1. Cu1 La3 Pt2 (Cmcm): r2SCAN+rVV10 calculated band gap 0.00 eV
2. rock-salt ScP: HSE calculated band gap 0.00 eV; vs lab value: band gap = 1.1 eV (p to d gap)
3. GaTi3N4 (Pm-3m): r2SCAN+rVV10 calculated band gap 0.00 eV
4. Ge2 O7 Y2 (C2/m): r²SCAN calculated band gap 4.69 eV
5. Mg5SeS4 (R-3m): HSE calculated band gap 2.95 eV
6. O12 Ra1 Sr3 Ti4 (Im-3m): r2SCAN+rVV10 calculated band gap 2.23 eV
7. Ag2 Cd1 Ge1 Se2 Te2 (C2): HSE calculated band gap 0.97 eV
8. Bi4As2S3 (P-3m1): HSE (remark: without spin-orbit coupling) calculated band gap 0.89 eV
9. CdZn2Te2S (Cmc21): HSE calculated band gap 2.21 eV
10. Na2 O9 Sn4 (P-3c1): DD-RSH-CAM with spin-orbit coupling calculated band gap 4.87 eV
11. Ca3 Mo1 O6 (R-3), start: r²SCAN: GW (G0W0@r2SCAN) calculated band gap 4.57 eV
12. Hg1 In2 S4 (Fd-3m): HSE06 with spin-orbit coupling calculated band gap 1.49 eV; vs lab value: band gap = 2.0 eV (spinel)
13. ordered W0.875Mo0.125Se2 (P-6m2): HSE calculated band gap 1.48 eV
14. Cu1 N12 Nb10 (P-31m): r²SCAN calculated band gap 0.00 eV
15. Li2 Mg1 Se4 Si1 (Pmn21): r²SCAN calculated band gap 3.00 eV
16. Pb31 Se32 Sn1 (Pm-3m): HSE calculated band gap 0.57 eV
17. MgZn7Si8Sb4As12 (P1): r2SCANh calculated band gap 1.50 eV
18. marcasite-type RuN2: r²SCAN calculated band gap 0.00 eV
19. O64 Sc31 Tl1 (Cm): HSE calculated band gap 4.47 eV
20. Al2 Ca2 S3 Te2 (P-3m1): HSE calculated band gap 3.11 eV
21. IrBiSb (P21/c): r²SCAN calculated band gap 0.07 eV
22. LiSrYS3 (C2/m): G0W0 with spin-orbit coupling calculated band gap 3.32 eV
23. Cu1 O48 Si23 (C2): HSE calculated band gap 2.10 eV
24. S2 Se2 Tl3 V1 (Fmm2): G0W0 with spin-orbit coupling calculated band gap 2.25 eV
25. As1 Bi11 O38 Sr8 (P2): r2SCANh calculated band gap 1.48 eV
26. CdSe (P63mc): G0W0 with spin-orbit coupling calculated band gap 1.57 eV; vs lab value: CdSe (wurtzite, P63mc): band gap = 1.75 eV (300 K)
27. Cd1 F5 In1 (C2/c): HSE calculated band gap 5.40 eV
28. Ba8 Bi8 In8 Mg1 O48 Sr7 (P1): B3LYP calculated band gap 2.00 eV
29. Sn1 Te4 Zr1 (Cmc21): HSE calculated band gap 0.53 eV
30. Hf5 N1 Si3 (P63/mcm): r2SCAN+rVV10 calculated band gap 0.00 eV
31. Ag16 As1 In15 S16 Se16 (C2): HSEsol calculated band gap 1.12 eV
32. orthorhombic Sr2Ge (Pnma): r2SCANh calculated band gap 1.04 eV